Q: What does optB88-vdW//rev-vdW-DF2 give for *Si2H6 → *SiH3SiH2 + *H on (CH3)3CN*-precovered Mo(110), 1.7 (CH3)3CN* nm⁻² (1.75 nm² cell) (remark: the same calculation in rev-vdW-DF2 missed its lab check on clean surfaces' barriers; the saddle is mainly another motion than the bond's breaking)?
A: The reverse reaction barrier with respect to separately adsorbed products is 2.76 eV and the saddle-point energy with respect to the gaseous reactant is -0.36 eV.